Simulation summary

r²SCAN predicts that SmIrSb (Pnma, no. 62) has a volume of 21.9 Å³ per atom.

r²SCAN predicts that MgHf₂Pd₃ (P4/mmm, no. 123) has a volume of 17.6 Å³ per atom.

r²SCAN predicts that LiTiCoGe (F4̄3m, no. 216) has a volume of 12.1 Å³ per atom.

r²SCAN+U gives CeCoFe₂O₆ (Pnn2, no. 34) a volume of 12.0 Å³ per atom.

r²SCAN gives W₂AlSi₃ (P4mm, no. 99) a volume of 13.8 Å³ per atom.

r²SCAN predicts that La2Ru2Ge (C2/c) has a volume of 21.9 Å³ per atom.

r²SCAN gives La8RhIn2 (C2/m) a volume of 31.7 Å³ per atom.

r²SCAN gives La₂LuSi₂ (P4/mbm, no. 127) a volume of 26.3 Å³ per atom.

r²SCAN predicts that TbCo₂In (Pmma, no. 51) has a volume of 18.1 Å³ per atom.

r²SCAN+rVV10 gives PdAuTe₄ (P2/m, no. 10) a volume of 25.8 Å³ per atom.

r²SCAN predicts that Cu₂MgSi₄O₁₂ (P1̄, no. 2) has a volume of 10.9 Å³ per atom.

r²SCAN gives Ac₂RuO₆ (P2₁/c, no. 14) a volume of 15.6 Å³ per atom.